Computed values

[HSE06] AlAs (remark: doubtful: it includes the strain energy of another functional's geometry): ΔH_f = -0.64 eV atom⁻¹ [observed: formation enthalpy -27.8 kcal/mol (298 K)]
[revTPSS] Sr2BeAs2 (Cmc21) (remark: doubtful: it includes the strain energy of another functional's geometry): ΔH_f = -0.94 eV atom⁻¹
[vdW-DF-cx] Pt2Mo-type MoNi2: ΔH_f = -0.12 eV atom⁻¹
[HSE06] Pt5SiAs (P4/mmm): ΔH_f = -0.39 eV atom⁻¹